We ran ωB97M-V//ωB97X-D3(BJ) on gaseous Mo(MeCp)⁻ (septet, anion of: (methylcyclopentadienyl)molybdenum) and found that its electronic energy of the triplet relative to the septet is 0.63 eV. When gaseous Cr(acac)⁻ (septet, anion of: (acetylacetonato)chromium) is calculated with r2SCAN-D4//ωB97X-D3(BJ) (remark: the triplet is spin-contaminated, so the true gap may differ much), the electronic energy of the triplet relative to the septet is 0.31 eV.